First-principles data

## Al4CuRu (No. 123)
PBEsol results
average DOS within approximately ±0.4 eV of the Fermi level: 0.483 states/eV per atom

## (100) Pt2GdSi2 surface (No. 129), 4.2 Å slab
r²SCAN results
net spin moment: 1.4 μB per atom

## Ta5Ru (Cmmm), (010) surface, 13.7 Å film
LDA results
remark: doubtful: it includes the strain energy of another functional's geometry
E_surf: 3.2 J/m²

## GaFe6Ge (No. 187), neutral N interstitial, 24-atom cell, μi = μi(pure element)
vdW-DF-cx results
remark: doubtful: it includes the strain energy of another functional's geometry
formation energy: -0.6 eV

## NiN2S2 (C2/m), P substituting for S, 25% P
HSE06+D3(BJ) results
calculated width of the largest electronic gap close to EF: 0.231 eV
calculated HOMO-LUMO gap: 0.000 eV

## BiSnCu2Au2 (No. 107)
r2SCAN+rVV10 results
formation energy: 0.0 eV per atom

## CuFr2F5 (No. 123)
r2SCAN+D4 results
remark: doubtful: the smearing may have much effect on the result
largest on-site spin moment: 1.168 Bohr magnetons

## TiNb2Si6 (C222)
PET-OMat-S (machine-learned potential) results
Hill shear modulus: 117.2 GPa
Young's modulus (Voigt–Reuss–Hill average): 283.1 GPa
maximum zone-centre phonon frequency ω_max of the modelled cell: 390.0 cm-1
polycrystalline Poisson's ratio ν (Hill average): 0.207
longitudinal acoustic velocity (polycrystalline average): 7.904 km s⁻¹
polycrystalline transverse sound velocity: 4.804 km s⁻¹

## Ta3Sr2Ba2NaO12 (No. 69)
r2SCAN+rVV10 results
remark: doubtful
hole effective mass mh* harmonically averaged over directions: 1.109 m₀

## Au3CuV2 (No. 6)
PET-OMat-S (machine-learned potential) results
remark: doubtful
energy of mixing ΔE_mix (reference states: VAu2 and VCu2, both in space group Cmcm): 6.433 meV per atom

## ordered Hf1.5Ti1.5CN2 (No. 156), substitutional Nb impurity at the Hf site (site 2 of 3), site fraction 1/12
HSE12s results
average DOS within approximately ±0.4 eV of the Fermi level: 0.244 states/eV per atom

## Ga6InP3As4 (No. 1), neutral Ga monovacancy (site 6 of 6), simulation box of 28 atoms
HSE06 results
calculated width of the largest electronic gap close to EF: 1.314 eV
calculated HOMO-LUMO gap: 0.000 eV

## Al2RhRu2Nb (No. 99)
MACE-MPA-0 (machine-learned potential) results
remark: without LO-TO splitting
highest phonon wavenumber at q = 0 (without LO–TO splitting): 349 cm-1

## Zn2AlNO2 (Cmc21), (100) surface, 4.7 Å film
r2SCAN+D3(BJ)-ATM results
conduction band minimum below the vacuum level: 3.1 eV

## (010) NbTaSnO6 surface (No. 8), 3.8 Å slab
r²SCAN results
conduction band minimum below the vacuum level: 3.3 eV

## ordered TiPtS1.5Se2.5 (No. 6)
r2SCAN+D3(BJ) results
average DOS within approximately ±0.4 eV of the Fermi level: 0.203 states/eV per atom

## ZrHf2Al4C6 (No. 160), substitutional B impurity at the C site (site 2 of 6), site fraction 1/24
PBEsol results
average DOS within approximately ±0.4 eV of the Fermi level: 0.144 states/eV per atom

## WMn2Ba3O9 (No. 164)
PBEsol results
calculated HOMO-LUMO gap: 0.000 eV

## NbW3Mo6 (P21/m), (100) surface, 14.9 Å film
HSEsol results
WF: 3.5 eV

## Cu2Pd9Mg (No. 123), neutral Pd monovacancy (site 4 of 4), 48-atom cell, μi = μi(pure element)
optPBE-vdW results
remark: doubtful: it includes the strain energy of another functional's geometry
formation energy: 1.0 eV

## VLiSe2 (No. 160)
PBEsol results
bulk modulus B: 70 GPa

## InAl3GaBP6 (No. 8)
PET-MAD-S 1.6+D3(BJ) (machine-learned potential) results
formation energy: -0.4 eV per atom

## Ru2Co (P-3m1)
optB88-vdW results
remark: doubtful: it includes the strain energy of another functional's geometry
formation energy: 0.2 eV per atom

## Hg2MgSe3 (No. 44)
r2SCAN+SOC results
average electron effective mass: 0.06 m₀